{"compound": "YPd4Cu2In", "space_group": "R-3m, No. 166", "method": "vdW-DF3-opt2", "remark": "doubtful", "density of states within about 0.2 eV of the Fermi level [states/eV per atom]": 0.454}
{"compound": "Cu2CdSiSe4", "space_group": "Ama2, No. 40", "method": "LDA", "remark": "doubtful: it includes the strain energy of another functional's geometry", "formation energy [eV per atom]": -0.2}
{"compound": "ZrTiSe3Te", "space_group": "Cm, No. 8", "system": "-3% biaxial strain in the (100) plane, other dimensions held", "method": "rev-vdW-DF2", "density of states within about 0.2 eV of the Fermi level [states/eV per atom]": 0.296, "energy relative to the unstrained cell [meV/atom]": 17.77, "mean in-plane stress, positive in tension [GPa]": -3.877}
{"compound": "CuAuBiSn2", "space_group": "P3m1, No. 156", "method": "TM", "remark": "doubtful: the cell isn't fully relaxed", "formation energy [eV per atom]": 0.0}
{"compound": "Ta5VRhNi", "space_group": "P1, No. 1", "system": "P1 order with 50% unlike pairs", "method": "r2SCAN", "density [g/cm³]": 14.45, "mean distance to the nearest neighbour [Å]": 2.583, "lattice constant a [Å]": 7.113, "lattice constant b [Å]": 7.117, "lattice constant c [Å]": 8.736}
{"compound": "Pt5CuP", "space_group": "P4/mmm", "method": "PBEsol", "elastic constant C33 [GPa]": 338.7, "elastic constant C44 [GPa]": 75.84, "Poisson's ratio (Hill average)": 0.358, "longitudinal speed of sound in a polycrystal [km/s]": 4.500, "transverse speed of sound in a polycrystal [km/s]": 2.117, "elastic Debye temperature [K]": 290.3}
{"compound": "A15 V3Ir", "space_group": "Pm-3n, No. 223", "method": "r2SCAN", "formation energy [eV per atom]": -0.6}
{"compound": "Al2PAs", "space_group": "R3m, No. 160", "system": "-2.4% biaxial strain in the (10-10) plane", "method": "GW (G0W0 from r2SCAN)", "computed band gap [eV]": 2.0}
{"compound": "KNp2Te6", "space_group": "Immm, No. 71", "method": "PBEsol+SOC", "remark": "doubtful: the average over energy may be far from the value at the Fermi level itself, and can even change the other way", "density of states within about 0.2 eV of the Fermi level [states/eV per atom]": 1.492}
{"compound": "Fe7Ru3PdNi3", "space_group": "P4mm, No. 99", "method": "PET-OMat-S (machine-learned potential)", "volume [Å³ per atom]": 12}
{"compound": "Mo2VReTe8", "space_group": "Imm2", "system": "-2% biaxial strain in the (010) plane", "method": "HSE06", "computed smallest direct gap [eV]": 1.238}
{"compound": "Mg2In3", "space_group": "R-3m, No. 166", "system": "-1.5% biaxial strain in the (11-20) plane", "method": "PBEsol", "density of states within about 0.2 eV of the Fermi level [states/eV per atom]": 0.361, "mean in-plane stress, positive in tension [GPa]": -1.372}
{"compound": "TiV2NbO8", "space_group": "C222, No. 21", "method": "PBEsol", "net magnetic moment [μB per atom]": 0.2}
{"compound": "In2Zr2Se3S3", "space_group": "Pm", "system": "+2% biaxial strain in the (001) plane", "method": "PBEsol", "density of states within about 0.2 eV of the Fermi level [states/eV per atom]": 0.603, "mean in-plane stress, positive in tension [GPa]": 0.930}
{"compound": "Pd3TeSSe4", "space_group": "P3m1, No. 156", "method": "HSE06+D3(BJ)", "density of states within about 0.2 eV of the Fermi level [states/eV per atom]": 0.310}
{"compound": "Na5H4F", "space_group": "R-3m, No. 166", "method": "PET-MAD-S 1.6 (machine-learned potential)", "elastic constant C44 [GPa]": 22.79, "Poisson's ratio (Hill average)": 0.138, "longitudinal speed of sound in a polycrystal [km/s]": 5.668, "transverse speed of sound in a polycrystal [km/s]": 3.674, "elastic Debye temperature [K]": 507.5}
{"compound": "UGeS", "space_group": "P4/nmm, No. 129", "method": "HSE06", "net magnetic moment [μB per atom]": 0.7}
{"compound": "AuGaS2", "space_group": "I-42d, No. 122", "system": "on the lattice of AgGaS2", "method": "r2SCAN", "hole mass (harmonic mean over directions) [m_e]": 0.188}
{"compound": "B2SbAs", "space_group": "Cm, No. 8", "system": "Cm order with 56% unlike pairs", "method": "HSE06", "energy relative to the Cm order with 44% unlike pairs [meV/atom]": -11.18}
{"compound": "Nb6Pd3Au", "space_group": "Amm2, No. 38", "method": "PET-OMat-S (machine-learned potential)", "remark": "without LO-TO splitting", "highest zone-center phonon frequency [cm⁻¹]": 228}
{"compound": "La5PSb4", "space_group": "I4/mmm, No. 139", "system": "+2.4% biaxial strain in the (001) plane", "method": "GAM", "density of states within about 0.2 eV of the Fermi level [states/eV per atom]": 0.110, "energy relative to the unstrained cell [meV/atom]": 9.545, "mean in-plane stress, positive in tension [GPa]": 2.253}
{"compound": "Ce2N2Cl5", "space_group": "Cmmm", "system": "at 4 GPa", "method": "PBEsol", "volume [Å³ per atom]": 23}
{"compound": "KNaThCl6", "space_group": "Cm, No. 8", "method": "PBEsol", "density [g/cm³]": 2.890, "mean distance to the nearest neighbour [Å]": 2.718, "lattice constant a [Å]": 12.49, "lattice constant b [Å]": 7.569, "lattice constant c [Å]": 7.184, "β of the conventional cell [°]": 121.0}
{"compound": "Ga2Al2B3N7", "space_group": "Imm2, No. 44", "method": "PBEsol", "remark": "without LO-TO splitting", "highest zone-center phonon frequency [cm⁻¹]": 1059}